First-principles data

With r2SCAN+D3(BJ), we obtain for monoclinic Ti5S4Se6 in No. 12 (ordered C2/m structure with 23% unlike-atom pairs) a calculated density of 4.490 g/cc, a mean distance to the closest neighbouring atom of 2.478 Å, a length of lattice vector a of 13.33 Å, a b lattice parameter of 3.479 Å, a lattice constant c of 13.42 Å and a lattice parameter β (conventional cell) of 91.05 degrees. Calculations on SnBi2ZrO6 in R3 with HSE06 yield a calculated density of 7.827 g/cc, a mean distance to the closest neighbouring atom of 2.178 Å, a length of lattice vector a of 6.038 Å, a lattice constant c of 14.59 Å and a mean distance d_avg of the 6 nearest atoms from the Sn site of 2.455 Å. Calculations on tetragonal BeCu2GeO4 in No. 82 with r2SCAN yield a calculated density of 5.549 g/cc, a mean distance to the closest neighbouring atom of 1.774 Å, a length of lattice vector a of 4.529 Å, a lattice constant c of 7.958 Å and a mean distance d_avg of the 4 nearest atoms from the Cu site of 2.105 Å. Calculations on tetragonal TiNb6 in No. 139 with r2SCAN yield a calculated density of 8.048 g/cc, a mean distance to the closest neighbouring atom of 2.840 Å, a length of lattice vector a of 3.294 Å, a lattice constant c of 23.02 Å and a mean distance d_avg of the 8 nearest atoms from the Ti site of 2.862 Å. With r2SCAN, we obtain for TiMo2 in P63/mmc a calculated density of 7.907 g/cc, a mean distance to the closest neighbouring atom of 2.718 Å, a length of lattice vector a of 5.266 Å, a lattice constant c of 8.387 Å and an average Mo-site bond length (first coordination sphere) of 2.805 Å. Calculations on monoclinic Ag2ZnGeSe3Te in No. 8 with r2SCAN yield a calculated density of 5.699 g/cc, a mean distance to the closest neighbouring atom of 2.493 Å, a length of lattice vector a of 8.235 Å, a b lattice parameter of 8.045 Å, a lattice constant c of 7.521 Å and a lattice parameter β (conventional cell) of 122.9 degrees. With r2SCAN, we obtain for Mg4Pd3Cu in Cmcm a calculated density of 6.374 g/cc, a mean distance to the closest neighbouring atom of 2.720 Å, a length of lattice vector a of 6.235 Å, a b lattice parameter of 12.59 Å and a lattice constant c of 6.373 Å. With r2SCAN+rVV10, we obtain for ZrWSnS6 in P3m1 a calculated density of 5.112 g/cc, a mean distance to the closest neighbouring atom of 2.515 Å, a length of lattice vector a of 3.535 Å, a lattice constant c of 17.59 Å and a mean distance d_avg of the 6 nearest atoms from the W site of 2.470 Å. Calculations on hexagonal La3Ru2NiSn3 in No. 189 with r2SCAN yield a calculated density of 8.495 g/cc, a mean distance to the closest neighbouring atom of 2.898 Å, a length of lattice vector a of 7.440 Å, a lattice constant c of 4.215 Å and a mean distance d_avg of the 9 nearest atoms from the Ru site of 3.007 Å. Calculations on zinc aluminate spinel (uniaxial [110] strain of +1%) with HSE06 yield a calculated density of 4.582 g/cc, a mean distance to the closest neighbouring atom of 1.915 Å, a minimum distance from O to its nearest neighbors of 1.907 Å, a maximum first-shell O–neighbour separation r_max of 1.960 Å and an average transverse strain of -0.279 %. Experiment gives unstrained ZnAl2O4 (gahnite, Fd-3m) a density of 4.62 g/cm³ (298 K, specific gravity). With r2SCAN, we obtain for Rh in Fm-3m (+1% biaxial strain in the (110) plane) a calculated density of 12.28 g/cc, a mean distance to the closest neighbouring atom of 2.672 Å, a minimum distance from Rh to its nearest neighbors of 2.672 Å, a maximum first-shell Rh–neighbour separation r_max of 2.714 Å and a strain perpendicular to the (110) plane of -0.558 %. In the lab, unstrained Rh (Fm-3m) shows a density of 12450 kg/m³, or 12.45 g/cm³ (300 K). With PBEsol, we obtain for Ag2ZnSnS2Te2 in P1 a calculated density of 5.622 g/cc, a mean distance to the closest neighbouring atom of 2.460 Å, a length of lattice vector a of 7.380 Å, a b lattice parameter of 7.463 Å and a lattice constant c of 8.225 Å.